Simulation summary

| Crystal | Space group | Theory | Ratio of absorption cross-section to particle volume for a small sphere suspended in water at wavelengths of 400 to 700 nm [μm²/μm³] | Ratio of absorption cross-section to particle volume for a small sphere suspended in water at wavelengths of 700 to 1350 nm [μm²/μm³] |
|---|---|---|---|---|
| MgNiPdZn | I-4m2, no. 119 | DFT-r2SCAN | 22 | 4.9 |